{"compound": "CuZrP2", "space_group": "P4/nmm", "system": "Co substituting for Cu, 1 in 8", "method": "DFT (PBEsol)", "density of states within about 0.4 eV of the Fermi level [states/eV per atom]": 0.303}
{"compound": "rhombohedral Ta₃W₅", "space_group": "#155", "method": "DFT (r2SCAN)", "calculated band gap [eV]": 0.0}
{"compound": "PtTa₂Se₆", "system": "neutral Pt-on-Se antisite defect (site 2 of 3) in a sheet, cell size N_atoms = 27", "method": "hybrid DFT (HSE06)", "density of states within about 0.4 eV of the Fermi level [states/eV per atom]": 0.119}
{"compound": "WC-type ZrTe", "system": "Zr-site Ag, 1 out of 18", "method": "DFT (PBEsol)", "density of states within about 0.4 eV of the Fermi level [states/eV per atom]": 0.406}
{"compound": "trigonal Ta₃MoGa₂C₂", "space_group": "#156", "system": "Ga-site Pb (next to 6 Ga and 6 Ta), 1 out of 8", "method": "hybrid DFT (HSE06)", "density of states within about 0.4 eV of the Fermi level [states/eV per atom]": 0.335}
{"compound": "Ta4Mn", "space_group": "I4/m", "method": "r2SCAN+rVV10", "volume [Å³ per atom]": 16}
{"compound": "delafossite AgInO₂", "space_group": "#166", "system": "Ag-site Si, 1 out of 7", "method": "DFT (PBEsol)", "calculated widest gap near the Fermi level [eV]": 0.263, "calculated gap between filled and empty levels [eV]": 0.000, "experiment": "undoped AgInO2 (α, delafossite, R-3m): band gap 1.9 eV"}
{"compound": "orthorhombic Sr₄O₂TeSe", "space_group": "#38", "method": "DFT (PBEsol)", "formation energy [eV per atom]": -2.3}
{"compound": "tetragonal Sr₂Mg₅In₃", "space_group": "#115", "method": "hybrid DFT (HSE06)", "density of states within about 0.4 eV of the Fermi level [states/eV per atom]": 0.401}
{"compound": "Zr5Pb3Se", "space_group": "P63/mcm", "system": "neutral Zr-on-Pb antisite, 36-atom cell, from the pure elements", "method": "r2SCAN+SOC", "remark": "doubtful: it includes the strain energy of another functional's geometry", "formation energy [eV]": 1.8}
{"compound": "orthorhombic MgSnO₂", "space_group": "#42", "system": "neutral O-site vacancy (site 2 of 2), cell size N_atoms = 36", "method": "hybrid DFT (HSE06)", "mean outward shift of the defect site's first shell of neighbours [Å]": -0.012, "largest shift of a host atom [Å]": 0.168}
{"compound": "tetragonal LuAg₄(101) surface", "space_group": "#87", "system": "slab thickness = 10.5 Å", "method": "BEEF-vdW", "remark": "doubtful: it includes the strain energy of another functional's geometry", "surface energy [J/m²]": 1.1}
{"compound": "hexagonal Ca₃CuIn₃Si₂", "space_group": "#189", "method": "PET-OMat-S (machine-learned potential)", "bulk modulus [GPa]": 51}
{"compound": "Ca2OPo", "space_group": "P4/nmm", "method": "DFT (r2SCAN)", "calculated band gap [eV]": 2.2}
{"compound": "hexagonal CsNiBr₃(112̄0) surface", "space_group": "#194", "system": "slab thickness = 7.4 Å", "method": "hybrid DFT (HSE06)", "electron affinity [eV]": 3.1}
{"compound": "tetragonal ScHfZn₂(110) surface", "space_group": "#123", "system": "slab thickness = 6.9 Å", "method": "DFT (r2SCAN)", "work function [eV]": 4.0}
{"compound": "triclinic BaBiO₃", "space_group": "#2", "system": "Bi-site Te (site 2 of 2), 1 out of 6", "method": "hybrid DFT (HSE06)", "density of states within about 0.4 eV of the Fermi level [states/eV per atom]": 0.085}
{"compound": "orthorhombic TaNb₂Mo₃(110) surface", "space_group": "#38", "system": "slab thickness = 7.8 Å", "method": "r2SCAN+SOC", "remark": "doubtful: it includes the strain energy of another functional's geometry", "surface energy [J/m²]": 3.0}
{"compound": "tetragonal Hf₂ZrC₃", "space_group": "#139", "method": "DFT (PBEsol)", "formation energy [eV per atom]": -1.0}
{"compound": "Y4GaTeSe2", "space_group": "P2/m", "system": "neutral Ga-on-Te antisite, 32-atom cell", "method": "DFT (r2SCAN)", "density of states within about 0.4 eV of the Fermi level [states/eV per atom]": 0.342}
{"compound": "Cd3HgZnS5", "space_group": "R3m", "system": "(11-20) surface, 8.1 Å film", "method": "DFT (PBEsol)", "calculated smallest direct gap [eV]": 1.478}
{"compound": "trigonal ScAg₂InO₄(101̄0) surface", "space_group": "#164", "system": "slab thickness = 11.2 Å", "method": "DFT (LDA)", "electron affinity [eV]": 5.0}
{"compound": "tetragonal Ru₅CoAl₆", "space_group": "#123", "system": "neutral Ru-site vacancy (site 3 of 3), cell size N_atoms = 24", "method": "r2SCAN+SOC", "density of states within about 0.4 eV of the Fermi level [states/eV per atom]": 0.627}
{"compound": "Gd2Co7-type Y₂Ni₇", "method": "DFT (PBEsol)", "formation energy [eV per atom]": -0.4}
{"compound": "monoclinic Pt₅Ag₆", "space_group": "#12", "method": "EAM (force field)", "shear modulus (Hill average) [GPa]": 49.67, "Young's modulus (Hill average) [GPa]": 135.8, "Poisson's ratio (Hill average)": 0.367, "longitudinal speed of sound in a polycrystal [km/s]": 3.862, "transverse speed of sound in a polycrystal [km/s]": 1.768, "elastic Debye temperature [K]": 238.3}
{"compound": "YPd2Ga", "space_group": "Pnma", "method": "hybrid DFT (HSE06)", "remark": "doubtful: it includes the strain energy of another functional's geometry", "formation energy [eV per atom]": -1.1}
{"compound": "cubic Au₄Al(001) surface", "space_group": "#198", "system": "slab thickness = 10.4 Å", "method": "N12", "calculated band gap [eV]": 0.0, "experiment": "bulk Au4Al (P213): band gap 0 eV (a metal, no gap)"}
{"compound": "hexagonal HfN(101̄0) surface", "space_group": "#194", "system": "slab thickness = 10.8 Å", "method": "DFT (r2SCAN)", "work function [eV]": 3.9, "experiment": "HfN (Fm-3m): work function 3.7 eV"}
{"compound": "monoclinic La₄RhPtTe₂", "space_group": "#10", "system": "neutral La-site vacancy (next to 2 Pt, 1 Rh and 3 Te), 32-atom supercell, elemental reference states", "method": "PET-OMat-S (machine-learned potential)", "formation energy [eV]": 3.2}
{"compound": "tetragonal Nb₂Cu(101) surface", "space_group": "#140", "system": "slab thickness = 5.7 Å", "method": "v2-sregTM", "work function [eV]": 4.2}
{"compound": "tetragonal Ca₂Ag₄Zn₃Al", "space_group": "#115", "method": "hybrid DFT (HSE06)", "remark": "doubtful", "density of states within about 0.4 eV of the Fermi level [states/eV per atom]": 0.343}
{"compound": "trigonal Sn₄Te₅", "space_group": "#164", "system": "Te-site S (site 1 of 3), doped with 20% sulfur", "method": "DFT (LDA)", "density of states within about 0.4 eV of the Fermi level [states/eV per atom]": 0.433}